First-principles data

crystal; case; theory; remark; result
amorphous multicomponent oxide with In, Ga and Zn cations in a mole ratio of 1:2:1; "Ga atom (bonded to 5 O; to 4 O without the defect; 3.58 Å from the defect) at interstitial H (charge -1; as H on metal; nearest metals Ga at 1.6 Å, In at 2.1 Å, Zn at 2.9 Å, Zn at 3.4 Å and Zn at 3.4 Å)"; r²SCAN; "not checked against measurements; a learned potential made the glass; usually not the lowest form at this charge; includes a lasting rearrangement of the glass; without the cell's charged background, about 0.2 eV higher per unit of positive charge; with the core hole its sign may differ"; "ΔEB(Ga 1s, initial state) with respect to the pristine-film Ga average -0.24 eV; Ga 1s binding energy shift in the initial-state approximation, relative to the same atom without the defect -0.40 eV"
amorphous GaZnO_x (Ga/Zn = 1/2); "O atom (neighbours Zn at 1.94 Å (which has 3 O), Ga at 1.95 Å (4 O), Zn at 2.02 Å (4 O), Zn at 2.14 Å (5 O); 3.47 Å from the defect) at an O vacancy (charge +2; the missing O was bonded to 1 Ga and 3 Zn; nearest metals Zn at 2.3 Å, Zn at 2.4 Å, Zn at 2.7 Å, Ga at 3.0 Å and Ga at 3.5 Å), broadening width 1 eV, energies corrected to reproduce the experimental peak in ZnO"; r2SCAN with a full core hole; "such values missed their lab check; a learned potential made the glass"; "O K-edge onset energy (σ = 0.25 Mb) 532.29 eV; O K-edge XAS centroid (528–548 eV) 538.60 eV; O K-edge XANES peak energy (peak 1 of 4) 533.8 eV; absorption peak position E_peak at the O K edge (peak 2 of 4) 536.2 eV; O K-edge XANES peak position (peak 3 of 4) 538.1 eV; O K-edge NEXAFS peak position (4th of 4) 546.0 eV"